Simulation summary

Task: estimate the PBE+D3(BJ) result for a nanosheet of rhombohedral TiZrHfSe6 (space group R3, rhombohedral) (2 ML) (remark: doubtful).
Answer: density of states N(E) averaged over approximately E_F ± 0.2 eV 0.112 states/eV per atom

Task: estimate the PBE result for triclinic Zn3MgSi4N8 (space group P1, triclinic).
Answer: calculated energy gap 3.28 eV